DFT results

Compound & Space group & Method & Remark & Result \\
\hline
Ba4Ge5Si3O20 & P1 & a search for surface states (r2SCAN) & a learned potential puts a cut that couldn't be used 0.34 J/m² lower & theoretical combined extension of occupied and unoccupied surface states into the gap 1.46 eV; theoretical band gap narrowing due to occupied surface states 1.03 eV; theoretical extent of unoccupied surface states into the band gap 0.43 eV \\
Li3Y4AgSe8 & R-3m & derived from HSE06, and from the study of doping limits (r2SCAN, against HSE06's band edges) & - & energy difference between the n-type and p-type doping limits 0.45 eV \\
WNiPt & Pnma & r2SCAN meta-GGA & - & V/N 14 Å3/atom \\
Eu$_4$WO$_7$ (101) surface & P2$_1$ & r2SCAN meta-GGA & - & WF 2.3 eV \\
Mn$_3$MoN$_4$ & I$\bar{4}$2m & r2SCAN meta-GGA & - & theoretical bandgap 0.6 eV \\
Li$_2$HgSiO$_4$ & I$\bar{4}$2m & DD-RSH-CAM with spin-orbit coupling & - & offset of the lowest direct gap above the band gap calculated with DD-RSH-CAM 1.14 eV \\
NiThO$_3$ & Pnma & r2SCAN+U & - & largest atomic magnetic moment 1.65 μB; μ_0M_s 0.00 T; energy gain of the FM state over the most stable alternative spin configuration -62 meV per magnetic atom \\
La$_3$InHf$_5$Se$_3$S$_{10}$ & C2/m & r2SCAN meta-GGA & - & shear modulus G 21 GPa; elastic modulus (E) 56 GPa \\
Ta$_4$SbSe$_2$ (001) surface & I4/mmm & r2SCAN+D4 & - & WF 4.0 eV \\
BaZnAl$_4$Si$_2$ & P4/mmm & r2SCAN meta-GGA & - & enthalpy of formation -0.2 eV/atom \\
pyrochlore Cd$_2$Ta$_2$O$_7$ (331) surface & - & r2SCAN meta-GGA & - & surface energy per unit area 1.4 J/m² \\
GeSi$_3$H$_2$Br$_2$ & Pm & r2SCAN+rVV10 & - & B$_0$ 26 GPa \\